Calculated properties

Compound; Symmetry; Theory; Cell volume per atom [Å³/atom]
C17H12N2O; P-1; r2SCAN+rVV10; 9.8
LaYO2I2; P4mm; r2SCAN+rVV10; 25.0